DFT results

Task: estimate the PBEsol on HSE06 geometries result for La on Hf's site next to Y on Hf's site in monoclinic HfO2 in P21/c (charge -1, spin 1/2, about C1 symmetry, nucleus: Hf with 7 O at 2.04 to 2.22 Å, 3.0 Å from the atom with the most spin) (remark: this charge is never the stable one).
Answer: spin-up minus spin-down electron count in the atom's Voronoi cell -0.004 electrons